First-principles data

Formula, Symmetry, Case, Theory, Remark, Result
Mg2PdBi, P4/mmm, "(110) surface, 9.3 Å film", DFT (r2SCAN), -, E_vac − E_F 4.04 eV
Al6NAsSb4, "C2, #5", "Bi-on-Sb substitution (site 1 of 4), 1 out of 16", PBE0, doubtful, theoretical largest energy gap near the Fermi level 0.919 eV; theoretical E_LUMO − E_HOMO 0.919 eV
Os2NpSi2(100) surface, "I4/mmm, #139", film 4.1 angstroms in thickness, DFT (r2SCAN), doubtful, net magnetic moment μ 0.54 μB per atom
InZnAuBa, "R3m, #160", "neutral antisite Zn on the Au sublattice, 32-atom host supercell", DFT (r2SCAN), -, average displacement of first-nearest-neighbor atoms away from the defect site -0.035 angstrom; maximum displacement of a host atom from its unrelaxed position 0.142 angstrom